According to r2SCAN meta-GGA, a (201) slab of tetragonal Cr7MnSi16 (P4/mmm, No. 123) has a work function of 4.93 eV. According to GGA-PBEsol, a (110) slab of half-Heusler TiIrAs has a work function of 4.22 eV. At the r2SCAN meta-GGA level, a (01-15) slab of rhombohedral HfTi4Mn2 (R-3m, No. 166) shows a work function of 3.69 eV. At the r2SCAN meta-GGA level, a (210) slab of cubic Ni3SnN (Pm-3m, No. 221) (NM calculation) shows a work function of 4.53 eV. According to r2SCAN meta-GGA, a (2-1-16) slab of rhombohedral Zr3O (R-3, No. 148) has a work function of 3.27 eV. According to r2SCAN meta-GGA, a (001) slab of tetragonal Ta6Re4Au (I4/mmm, No. 139) has a work function of 4.64 eV. At the r2SCAN meta-GGA level, the (301) surface of CrH2 (I4/mmm) shows a work function of 4.07 eV. According to r2SCAN meta-GGA, a (112) slab of tetragonal Co3Ni (I4/mmm, No. 139) has a work function of 4.98 eV.